First-principles data

The V_Al–Ca_Al center in alpha-Al2O3 (R-3c, No. 167) (q = -2) was studied in DFT-r2SCAN, where its Q_Al (Bader, single atom at r = 0.9 Å from the defect centre) equals 2.51 e, its Q_O (Bader, single atom at r = 1.1 Å from the defect centre) equals -1.63 e, its Q_O (Bader, single atom at r = 1.9 Å from the defect centre) equals -1.67 e, its Q_O (Bader, single atom at r = 2.1 Å from the defect centre) equals -1.67 e, its Q_O (Bader, single atom at r = 2.2 Å from the defect centre) equals -1.67 e and its Q_O (Bader, single atom at r = 2.4 Å from the defect centre) equals -1.67 e.